DFT results

Task: estimate the r2SCAN result for tetragonal CeFO [P4/nmm].
Answer: formation energy -4.05 eV per atom

Q: What does r2SCAN give for orthorhombic manganese iron sulfide (MnFe2S4) [Imma]?
A: The formation energy is -0.71 eV per atom.

Task: estimate the PBE+D3 result for triclinic H5N3O12S7 [P1].
Answer: formation energy -0.76 eV per atom

Task: estimate the r2SCAN+U+rVV10 result for orthorhombic vanadium chloride (VCl4) [I222].
Answer: formation energy -1.21 eV per atom

Q: What does r2SCAN+rVV10 give for triclinic BaH3O5Sb [P1]?
A: The formation energy is -1.74 eV per atom.

Task: estimate the r2SCAN+rVV10 result for trigonal rubidium bismuth bromide (Rb4BiBr3) [P3121].
Answer: formation energy -1.55 eV per atom

Task: estimate the r2SCAN result for orthorhombic cesium lead oxide (Cs4PbO4) [Cmcm].
Answer: formation energy -1.27 eV per atom

Task: estimate the r2SCAN+rVV10 result for orthorhombic Cs2AgBi intermetallic [Cmcm].
Answer: formation energy -0.43 eV per atom

Task: estimate the r2SCAN+rVV10 result for tetragonal rubidium thallium sulfide (RbTlS) [P4/nmm].
Answer: formation energy -0.78 eV per atom

Task: estimate the HSE06 result for cubic CsLiO4S [F-43m].
Answer: formation energy -1.97 eV per atom

Task: estimate the r2SCAN result for monoclinic cobalt hydride (Co5H) [C2/c].
Answer: formation energy 0.05 eV per atom

Task: estimate the r2SCAN result for orthorhombic barium calcium fluoride (BaCaF4) [Pnma].
Answer: formation energy -4.14 eV per atom

Task: estimate the r2SCAN+rVV10 result for orthorhombic potassium copper sulfide (KCu3S3) [Fmmm].
Answer: formation energy -0.54 eV per atom

Task: estimate the r2SCANh result for LiTaO2 [P63/mmc].
Answer: formation energy -2.60 eV per atom

Q: What does r2SCAN+rVV10 give for tetragonal strontium neodymium selenide (SrNd2Se4) [I-42d]?
A: The formation energy is -2.28 eV per atom.

Task: estimate the r2SCAN result for cubic barium nickel fluoride (BaNi2F6) [Fm-3m].
Answer: formation energy -2.89 eV per atom

Q: What does r2SCAN+U give for monoclinic manganese vanadium oxide (MnV2O7) [P21/c]?
A: The formation energy is -2.13 eV per atom.

Task: estimate the r2SCAN+U result for monoclinic praseodymium cobalt oxide (Pr4Co2O9) [P2].
Answer: formation energy -2.79 eV per atom

Task: estimate the r2SCAN result for AgTcO4 [I-42m].
Answer: formation energy -1.18 eV per atom

Q: What does r2SCAN give for Tl2BeF4 [P-3m1]?
A: The formation energy is -2.62 eV per atom.

As measured, Al2MgO4 (Fd-3m) has a formation enthalpy of -2288 kJ/mol (spinel, 298 K).
Q: What does r2SCAN give for Al2MgO4 spinel [Fd-3m]?
A: The formation energy is -3.25 eV per atom.

Task: estimate the PBE result for MgVIr2 [Fm-3m].
Answer: formation energy -0.39 eV per atom

Task: estimate the LDA result for orthorhombic BaZnAl intermetallic [Pnma].
Answer: formation energy -0.23 eV per atom

Task: estimate the r2SCAN result for LaCoNiB2 [I-4m2].
Answer: formation energy -0.43 eV per atom